Computed values

Q: What does MACE-MPA-0+D3(BJ) (machine-learned potential) give for YScGe2O7 (space group C2, #5)?
A: The lowest optical-branch frequency at the BZ center (negative for an imaginary mode) is 86.34 cm-1.